Simulation summary

With r2SCAN meta-GGA, we obtain for Ni8SiP2 [Immm] an imaginary part of the interband dielectric function at 0.5 eV of 61, an imaginary part of the interband dielectric function at 0.75 eV of 63, an imaginary part of the interband dielectric function at 1 eV of 41, an imaginary part of the interband dielectric function at 1.25 eV of 37, an imaginary part of the interband dielectric function at 1.5 eV of 32 and an imaginary part of the interband dielectric function at 2 eV of 17.

With r2SCAN+rVV10, we obtain for GdIrI6 [C2] an electron band mass of 1.90 mₑ.

Calculations on CuClF4 [P2/c] with r2SCAN+rVV10 yield an energy above the convex hull of 88 meV per atom, a cohesive energy per atom of 2.73 eV per atom and a density ρ of 3.36 g/cc.

Calculations on NiTh6Cl15 [Im-3m] with r2SCAN+rVV10 yield a 3p-projected electron count per Cl site in the occupied bands of 5.3 and a barycentre of the filled part of the Cl 3p band referenced to the Fermi energy of -5.69 eV.